Computed values

Within r²SCAN, Ga3SiCN3 (P3m1) is found to have a density of 5.47 g/cm^3, an energy relative to competing phases of 75 meV/atom and an E_coh per atom of 4.97 eV per atom.
LiCr2Mo3O12 (P-1) was studied in r2SCAN+DMFT at 600 K, where its DMFT magnetic-ion character of the band-edge states (lesser of the two edge values, 0 if there is no gap or a broad band defines it) equals 0.00 %.